When an O atom (bonded to 2 In and 1 Ga; 3.02 Å from the defect) at interstitial H (charge -1; as H on metal; nearest metals Ga at 1.9 Å, In at 1.9 Å, Ga at 3.0 Å, Ga at 3.2 Å and Ga at 3.3 Å) in In-Ga-Zn oxide (amorphous, 2:3:1 metal atomic ratio) is calculated with DFT (r2SCAN) (remark: not checked against measurements; a learned potential made the glass; usually not the lowest form at this charge; without the cell's charged background, about 0.2 eV higher per unit of positive charge; with the core hole its sign may differ), the initial-state O 1s binding-energy shift (relative to its element's mean in the defect-free film) is -0.35 eV and the initial-state O 1s binding-energy shift (relative to the same atom without the defect) is -0.26 eV.

When a Cu_Ga center in luzonite-type Ga3AlAs4 (alloy with an ordered atomic arrangement) is calculated with DD-RSH-CAM (remark: may be too deep; this method missed its lab check on levels), the zero phonon line (electron capture at charge -1) is 0.76 eV, the relaxation energy (electron capture at charge -1) is 0.17 eV, the mean phonon energy (electron capture at charge -1) is 24 meV, the lower bound on the Huang Rhys factor (electron capture at charge -1) is 7.0, the classical barrier to nonradiative capture (electron capture at charge -1) is 0.54 eV and the emission peak if radiative (electron capture at charge -1) is 0.60 eV.

We ran HSE06 on r²SCAN geometries on interstitial Na at the ⟨a+c⟩ mixed TD in AlN (P63mc) (b = 1/3⟨11-23⟩, line direction [0001], slip plane (1-100), lowest-energy core found, one defect every 10.0 Å along the line) (remark: not checked against measurements) and found that its most stable charge state (at the core, Fermi level at mid-gap) is 1 e, its most stable charge state (in the bulk, Fermi level at mid-gap) is 1 e, its transition level above the bulk valence band (+1/-1, at the core) is 3.07 eV, its transition level above the bulk valence band (-1/-3, at the core) is 3.74 eV and its transition level above the bulk valence band (+1/-1, in the bulk) is 5.30 eV.

We ran rev-vdW-DF2 on Sc(CH3C(O)CHC(CH2)O)(acac) adsorbed on Sc/Si-terminated ScSi(010) (axes c < a < b) (acac: acetylacetonate) and found that its net Bader charge on the adsorbate is -1.53 e, its work function change on adsorption (one adsorbate per 1.6 nm²) is -0.06 eV and its highest harmonic wavenumber of the adsorbate is 3112 cm-1.

We ran HSE06 on r²SCAN geometries on an O atom (bonded to 2 In, 1 Ga and 1 Zn; 3.84 Å from the defect) at an O vacancy holding one H (charge -1; as H on metal; the missing O was bonded to 1 In and 3 Zn; nearest metals Zn at 1.7 Å, Zn at 1.9 Å, In at 2.0 Å, Zn at 2.1 Å and Zn at 3.3 Å) in amorphous In-Ga-Zn oxide (In:Ga:Zn = 3:1:2) (remark: such values missed their lab check; a learned potential made the glass; it may ionize in a larger cell; metals trap two of the electrons, and in HSE06 such forms are almost never as stable as charge +1) and found that its quadrupole coupling C_Q of ¹⁷O is 3.06 MHz.

We ran r²SCAN+rVV10 on the Nb(111)/w-Al0.67Sc0.33N(0001)/Nb(111) capacitor in short circuit (thickness 8 cation layers, zigzag-chain ordering of the minority cation, bcc-Nb strained to the film's in-plane lattice, single domain, abrupt interfaces) (remark: not checked against measurements) and found that its mean out-of-plane polar cation-anion offset in the bulk is 0.50 Å.

When an O atom (neighbours Ga at 1.87 Å (which has 4 O), In at 2.22 Å (6 O), In at 2.23 Å (5 O), In at 2.45 Å (6 O)) in amorphous indium-gallium oxide (1:1 In:Ga) (defect-free quenched configuration #5, spectral broadening 1 eV, measured ZnO peak used as the energy calibration standard) is calculated with r²SCAN with a full core hole (remark: not checked against measurements; a learned potential made the glass), the peak cross-section of the O K-edge absorption (1st of 4 peaks) is 0.96 Mb, the peak cross-section of the O K-edge absorption (2nd of 4 peaks) is 0.88 Mb, the peak cross-section of the O K-edge absorption (3rd of 4 peaks) is 0.83 Mb and the peak cross-section of the O K-edge absorption (4th of 4 peaks) is 0.39 Mb.

We ran r²SCAN ΔSCF on r²SCAN+rVV10 geometries on a surface Co atom (bonded to 9 Co, and to B of the adsorbate; level with the adsorbate-free surface's top heavy atom) beside the adsorbed product of the step BH3 → BH2* + H* on uncovered (0001) face of cobalt (coverage = 1.19/nm2) (remark: its lab check passed, but had no case like this; its calibration, in a metal, may not carry over; the product may have lower forms; about the mean of a spin-split line) and found that its core-level Co 2p3/2 binding energy (from the Fermi level, calibrated to one measured line) is 778.38 eV.